Simulation summary

1. 4H-SiC, F_C-B_Si associate, 4H polytype, charge +1, spin 1/2, on the hexagonal site of Si and the quasi-cubic site of C, about C1 symmetry, nucleus: Si with 4 C at 1.89 to 1.92 Å, 3.11 Å from the atom with the most spin: hybrid DFT (HSE06) (remark: this charge is never the stable one) net spin on the atom (in its Voronoi cell) 0.018 electrons, net s spin on the atom (in its PAW sphere) 0.011 electrons, net p spin on the atom (in its PAW sphere) 0.002 electrons, net d spin on the atom (in its PAW sphere) 0.001 electrons
2. A-type La2O3, Y_La-Al_La associate, charge -1, spin 1/2, about Cs symmetry, nucleus: La with 7 O at 2.37 to 2.82 Å, 5.21 Å from the atom with the most spin: r2SCAN on HSE06 geometries net spin on the atom (in its Voronoi cell) 0.063 electrons
3. β-Si3N4, vanadium at the silicon position, charge -2, spin 3/2, about Cs symmetry, nucleus: Si with 4 N at 1.65 to 1.77 Å, 3.0 Å from the atom with the most spin, mean of 2 alike: hybrid DFT (HSE06) net spin on the atom (in its Voronoi cell) 0.016 electrons, net s spin on the atom (in its PAW sphere) 0.003 electrons, net p spin on the atom (in its PAW sphere) 0.004 electrons, net d spin on the atom (in its PAW sphere) 0.003 electrons
4. zinc-blende Si0.5Ge0.5, vanadium at the silicon position, an ordered alloy, charge -1, spin 1, about Td symmetry, nucleus: Ge with 3 Si at 2.38 to 2.39 Å and 1 V at 2.47 Å, 2.47 Å from the atom with the most spin, mean of 4 alike: DD-PBE0 on HSE06 geometries net spin on the atom (in its Voronoi cell) -0.026 electrons
5. HfZrO4 (Pc), Ga on Hf's site next to W on Hf's site, polar orthorhombic phase, Hf and Zr in alternate (001) planes, charge 0, spin 1/2, about C1 symmetry, nucleus: Zr with 7 O at 2.02 to 2.32 Å, 3.46 Å from the atom with the most spin: hybrid DFT (HSE06) net spin on the atom (in its Voronoi cell) 0.003 electrons, net s spin on the atom (in its PAW sphere) 0.002 electrons, net d spin on the atom (in its PAW sphere) 0.002 electrons
6. monoclinic HfO2, Ti_Hf-Ba_Hf associate, charge -3, spin 1/2, about C1 symmetry, nucleus: Hf with 7 O at 2.01 to 2.26 Å, 3.84 Å from the atom with the most spin: r2SCAN on HSE06 geometries net spin on the atom (in its Voronoi cell) 0.006 electrons
7. diamond cubic Si (Fd-3m), Ge on Si's site next to interstitial Cu, charge 0, spin 1/2, about C2v symmetry, nucleus: Si with 4 Si at 2.35 to 2.39 Å and 1 Cu at 2.42 Å, 2.42 Å from the atom with the most spin, mean of 2 alike: r2SCAN on HSE06 geometries (remark: probably depends on the cell's size) net spin on the atom (in its Voronoi cell) 0.018 electrons
8. wurtzite GaN (P6_3mc, hexagonal), N_i-Mn_Ga associate, charge 0, spin 5/2, about C1 symmetry, nucleus: Ga with 4 N at 1.92 to 1.96 Å, 3.13 Å from the atom with the most spin: r2SCAN on HSE06 geometries (remark: a state with opposed spins is lower; not HSE06's ground state) net spin on the atom (in its Voronoi cell) 0.010 electrons